| compound | system | functional | result |
|---|---|---|---|
| gaseous SiHEt3 | name: triethylsilane | ωB97X-D3(BJ) | Hirshfeld charge on the Si atom 0.34 e; Hirshfeld charge on the lone H on the central Si -0.10 e; Hirshfeld charge on each ethyl ligand -0.08 e |
| gaseous SiH(NiPr2)⁺ | doublet, cation of: (diisopropylamido)hydridosilicon | ωB97X-D3(BJ) | Hirshfeld charge on the Si atom 0.60 e; Hirshfeld charge on the lone H on the central Si 0.01 e; Hirshfeld charge on the diisopropylamido ligand 0.39 e; Hirshfeld spin population on the Si atom 0.76; Hirshfeld spin population on the lone H on the central Si 0.13; Hirshfeld spin population on the diisopropylamido ligand 0.12 |
| gaseous SiOI2 | name: diiodooxosilicon | ωB97X-D3(BJ) | Hirshfeld charge on the Si atom 0.39 e; Hirshfeld charge on the O atom -0.45 e; Hirshfeld charge on each I atom 0.03 e |
| gaseous SiH2Br2⁺ | doublet, cation of: dibromosilane | ωB97X-D3(BJ) | Hirshfeld charge on the Si atom 0.47 e; Hirshfeld charge on each H atom 0.00 e; Hirshfeld charge on each Br atom 0.26 e; Hirshfeld spin population on the Si atom 0.01; Hirshfeld spin population on each H atom 0.00; Hirshfeld spin population on each Br atom 0.50 |
| gaseous SiI(OMe)⁻ | doublet, anion of: iodo(methoxo)silicon | ωB97X-D3(BJ) | Hirshfeld charge on the Si atom -0.22 e; Hirshfeld charge on the I atom -0.44 e; Hirshfeld charge on the methoxo ligand -0.33 e; Hirshfeld spin population on the Si atom 0.81; Hirshfeld spin population on the I atom 0.08; Hirshfeld spin population on the methoxo ligand 0.11 |
| gaseous Si(NCO)4 | name: tetrakis(isocyanato)silane | ωB97X-D3(BJ) | Hirshfeld charge on the Si atom 0.62 e; Hirshfeld charge on each isocyanato ligand -0.15 e |
| gaseous SiCl2Br | name: bromodichlorosilyl radical | ωB97X-D3(BJ) | Hirshfeld charge on the Si atom 0.27 e; Hirshfeld charge on each Cl atom -0.10 e; Hirshfeld charge on the Br atom -0.07 e; Hirshfeld spin population on the Si atom 0.65; Hirshfeld spin population on each Cl atom 0.11; Hirshfeld spin population on the Br atom 0.14 |
| gaseous SiH2(NiPr2)⁺ | singlet, cation of: (diisopropylamido)dihydridosilicon | ωB97X-D3(BJ) | Hirshfeld charge on the Si atom 0.65 e; Hirshfeld charge on each lone H on the central Si 0.00 e; Hirshfeld charge on the diisopropylamido ligand 0.35 e |